DFT results

formula; space group; case; method; reflectance at 589 nm [%]; refractive index at 589 nm; extinction coefficient at 589 nm; refractive index at 193 nm; extinction coefficient at 193 nm
Cs2Eu2PAs; P4mm; on the lattice of Cs2Ca2PAs; DFT (PBEsol); 27.74; 3.117; 0.551; 1.133; 1.149